Calculated properties

DFT-PBEsol predicts that a neutral Cd vacancy (V_Cd) (site 2 of 3) in CdS in R3m, No. 160 (24-atom cell, S-rich) (remark: doubtful) has a defect formation energy of 2.8 eV.
r2SCAN+D3(BJ)-ATM predicts that the (110) surface of Sc5As4Se in I4/m (6.0 Å film) has a density of states within about 0.2 eV of the Fermi energy of 0.386 states/eV per atom.